Computed values

epsilon-Ti2N (space group P42/mnm)
functional: r²SCAN
mean Bader charge (Ti): 1.02 e
mean Bader charge (N): -2.04 e

RbVO(SO4)2 (space group P212121)
functional: r²SCAN
energy above hull: 0.0 meV/atom
cohesive energy: 4.70 eV/atom
density: 3.07 g/cm³

rhombohedral C12H18MoN6O3 (space group #148)
functional: r2SCAN+rVV10
bulk over shear modulus: 2.41
longitudinal sound speed: 3.76 km/s
transverse sound speed: 1.94 km/s
mean sound speed: 2.18 km/s
Debye temperature: 314 K
minimum lattice thermal conductivity: 1.0 W/(m K)

tetragonal Ag6AlSb (space group #123)
functional: r²SCAN
elastic constant (C11): 123 GPa
elastic constant (C12): 88.6 GPa
elastic constant (C13): 80.5 GPa
elastic constant (C33): 119 GPa
elastic constant (C44): 29.8 GPa
elastic constant (C66): 42.1 GPa

orthorhombic La2PtGa5 (space group #63)
functional: r²SCAN
states at Fermi level with spin-orbit coupling: 0.31 per eV per atom

triclinic C9H12CuN4O4 (space group #2)
functional: HSE06
theoretical band gap: 4.0 eV

cubic PtP4F12 (space group #217)
functional: r2SCAN+rVV10
field gradient Vzz (Pt): 0.00 ×10²¹ V/m²
field gradient Vzz (P): -12.0 ×10²¹ V/m²
field gradient's asymmetry (P): 0.00
field gradient Vzz (F): 16.6 ×10²¹ V/m²
field gradient's asymmetry (F): 0.07

tetragonal TiNbCo2 (space group #123)
functional: r²SCAN
permittivity at 633 nm (ε1): 8.6
permittivity at 633 nm (ε2): 23

α-anhydrous cadmium sulfate
functional: r2SCAN shifted to the HSE06 gap
refractive index at 589 nm (along a): 1.72
refractive index at 589 nm (along b): 1.72
refractive index at 589 nm (along c): 1.73

orthorhombic BaInGa2 (space group #62)
functional: r²SCAN
permittivity at 633 nm (ε1): 0.12
permittivity at 633 nm (ε2): 27

trigonal Cs2RbI3 (space group #164)
functional: r2SCAN+rVV10
mean Bader charge (Cs): 0.81 e
mean Bader charge (Rb): 0.83 e
mean Bader charge (I): -0.82 e

orthorhombic MgZn2S3 (space group #44)
functional: HSE06
theoretical band gap: 3.7 eV

TiCu8Zn2 (space group C2/m)
functional: r²SCAN
mean Bader charge (Ti): 1.41 e
mean Bader charge (Cu): -0.23 e
mean Bader charge (Zn): 0.20 e

orthorhombic Hf3Nb3Al2 (space group #47)
functional: r²SCAN
mean Bader charge (Hf): 0.73 e
mean Bader charge (Nb): -0.26 e
mean Bader charge (Al): -0.71 e

Sc6Ni5Ga (space group Cmmm)
functional: r²SCAN
mean Bader charge (Sc): 1.48 e
mean Bader charge (Ni): -1.51 e
mean Bader charge (Ga): -1.33 e

monoclinic CsYCoBr6 (space group #5)
functional: r2SCAN+U+rVV10
volume: 38 Å³ per atom